intermetallic Co4In3Sn4Pb (Amm2, orthorhombic) / optB88-vdW (remark: doubtful: it includes the strain energy of another functional's geometry) / energy of mixing from CoInSn and CoSnPb in the P4/mbm structure -0.732 meV/atom